a free-standing (101) slab of tetragonal (P42/nmc) ZrO2 with 6 cation layers (a × b × c = 3.6 × 3.6 × 5.2 Å for indexing, unterminated, 1 Sn_Zr in a 45 Å² surface cell, dopants in the central cation layers) was studied in r²SCAN+rVV10 (remark: not checked against measurements), where its solution energy (taking up rutile SnO2 and giving off monoclinic ZrO2) equals 0.444 eV per Sn and its absolute change in vacuum-level offset upon doping equals 0.02 eV.